Computed values

Compound	Space group	System	Method	Remark	Result
clean Mo(110)	-	surface Mo atom (bonded to 10 Mo, and to Al of the adsorbate; level with the adsorbate-free surface's top heavy atom; one of 2 alike) beside the adsorbed product of the step AlMe2* → AlMe* + Me* (earlier: AlMe3 monomer dissociates at its bond to Me), coverage 0.89 per nm²	r²SCAN+rVV10	the product may have lower forms	shortest Mo-Mo bond distance 2.62 Å; Mo-Mo bond length (max) 3.25 Å; Mo–Al bond length to the adsorbate 2.57 Å
lone copper adatom at a B step on Cu(111) whose edge has cobalt in every second site	-	-	GGA-PBEsol	the added element's arrangement is assumed	closest Cu contact distance at the base of the step 2.35 Å; Bader charge at the foot of the step -0.02 e; Hirshfeld local magnetic moment magnitude at the bottom of the step 0.02 Bohr magnetons
a-SiO$_{2}$ with 4.1 surface OH sites per nm²	-	band of the bend of OH bonded to Si (mixed with the Si-O stretch of OH bonded to Si; motion of the slab's own bonds; the higher in wavenumber of 2 such; one mode per cell) at the reacting site before the step O-H* + Si(nPr)Cl3 → O-Si(nPr)Cl2* + HCl, 1.5 nm² cell	rev-vdW-DF2	such values missed their lab check in r2SCAN+rVV10; one small patch, and a learned potential made the glass; less sure, as it couples to atoms that were held	harmonic frequency ω 852 cm⁻¹
tetragonal ordered Ge$_{0.25}$Si$_{0.75}$	P$\bar{4}$m2	interstitial titanium atom, an ordered alloy	r²SCAN	the spin is unsure; a lower state may be missing	no. of unpaired electrons for defect charge +2 2; no. of unpaired electrons for defect charge +1 3; no. of unpaired electrons for defect charge 0 2; m$_{loc}$(Ti), q = +2, PAW-sphere projection 1.18 Bohr magnetons; m$_{loc}$(Ti), q = +1, PAW-sphere projection 1.48 Bohr magnetons; m$_{loc}$(Ti), q = 0, PAW-sphere projection 1.08 Bohr magnetons
amorphous Si$_{3}$N$_{4}$ with 4.3 NH$_{2}$ and 4.3 NH per 100 Å² of surface	-	MoCl5 adsorbed on a full inhibitor layer of 1,2-ethanedithiol (bound by ethanedithiol + NH2* → C2H5S2* + NH3; 3.4 per nm²), less one molecule per cell,, 1.16 nm² cell, gas at 10 Pa	transition-state theory on r²SCAN+rVV10	not checked against measurements; one patch of a glass that a learned potential made; the reference layer relaxed to a lower form; the slab has a lower form; with estimated vibrations	log10 of the equilibrium fractional coverage by the intact molecule at 400 °C, ignoring reactions -4.0
orthorhombic titanium disilicide (TiSi$_{2}$)	Fddd	tin impurity atoms dissolved, rich limits set by the pure elements or spontaneous vacancies, ignoring other compounds	optB86b-vdW on r²SCAN geometries	the same calculation in r2SCAN missed its lab check	activation energy for Si-vacancy-mediated diffusion at equilibrium under Ti-rich conditions, referenced to the most stable site 2.13 eV; activation energy for Si-vacancy-mediated diffusion at equilibrium under Si-rich conditions, referenced to the most stable site 2.96 eV
isolated neutral Ru–Ba atom pair	-	lowest electronic state found, classical scattering by the repulsive part of the potential, by centre-of-mass energy	scalar-relativistic CCSD(T)	not checked against measurements	momentum transfer cross-section σ$_{mt}$ at a collision energy of 100 eV 5.19 Å²; momentum transfer cross-section σ$_{mt}$ at a collision energy of 300 eV 3.49 Å²
amorphous InGaZnO4	-	Ga atom (bonded to 4 O; 3.09 Å from the defect) at interstitial H (charge +1; as a hydroxyl; nearest metals Zn at 2.3 Å, Ga at 2.4 Å, Zn at 2.8 Å, In at 3.0 Å and Ga at 3.1 Å)	HSE06 on r²SCAN geometries	such values missed their lab check; a learned potential made the glass; the structure isn't a minimum in HSE06; includes a lasting rearrangement of the glass	quadrupole interaction constant C_Q of the ⁷¹Ga nucleus -5.8 MHz
amorphous indium-gallium oxide (1:1 In:Ga)	-	O atom (bonded to 1 In and 2 Ga; 2.78 Å from the defect) at interstitial H (charge -1; as a hydroxyl; nearest metals Ga at 2.3 Å, In at 2.5 Å, In at 2.8 Å, In at 3.1 Å and In at 3.4 Å)	LAK on r²SCAN geometries	such values missed their lab check; a learned potential made the glass; metals trap two of the electrons, and in HSE06 such forms are almost never as stable as charge +1; includes a lasting rearrangement of the glass	¹⁷O quadrupolar coupling constant C_Q 4.32 MHz
homogeneous gas reaction in which RhH(CO)$_{4}$ and SiH$_{2}$Cl$_{2}$ swap ligands to yield RhCl(CO)$_{4}$ and SiH$_{3}$Cl	-	-	PBE0-D3(BJ)//ωB97X-D3(BJ)	not checked against measurements	enthalpy change from reactants to products at 298 K 93.6 kJ mol⁻¹
gas-phase reaction Hf(NMe2)2(OiPr)2 → Hf(NMe2)2(OiPr) + OiPr	-	-	a collision-limit estimate on ωB97M-V//PBE0-D3(BJ)	not checked against measurements	upper limit of log10 k∞ (k∞ in s⁻¹) at 200 °C -36.7; upper limit of log10 k∞ (k∞ in s⁻¹) at 300 °C -26.9; upper limit of log10 k∞ (k∞ in s⁻¹) at 400 °C -19.9
SiH3 adsorbed on Ni/Si-terminated NiSi(111) precovered with 1.3 (Cp) per nm²	-	1.54 nm² cell	rev-vdW-DF2	this method missed its lab check on clean surfaces; the clean surface's cell may differ in width	ΔE$_{ads}$ relative to the clean surface (positive = weaker adsorption) -0.04 eV